First-principles data

At the HSE06+D3 level, Ag2Br4Cl2Hf (C2/m, monoclinic) shows a Cl–neighbour distance averaged over the 3 closest atoms of 2.740 Å and a Br–neighbour distance averaged over the 3 closest atoms of 2.778 Å.